Computed values

DFT (r2SCAN) gives TiNb2 in C2/m, monoclinic an average QTAIM atomic volume of Ti of 12.4 Å^3 and an average QTAIM atomic volume of Nb of 20.3 Å^3.
r²SCAN+rVV10 predicts that GaSbS in Cmc21, orthorhombic has a N(E_F) with SOC of 0.14 per eV per atom.